r2SCAN+rVV10 on rescaled r2SCAN geometries predicts that fluorine trapped by the carbon vacancy in ZrC (zirconium carbide) (Fm-3m) (remark: not checked against measurements) has a base-10 logarithm of the number of vacancies per host atom needed to bind half of the fluorine atoms at 100 °C of -57.7, a base-10 logarithm of the number of vacancies per host atom needed to bind half of the fluorine atoms at 400 °C of -31.6 and a base-10 logarithm of the number of vacancies per host atom needed to bind half of the fluorine atoms at 800 °C of -19.4.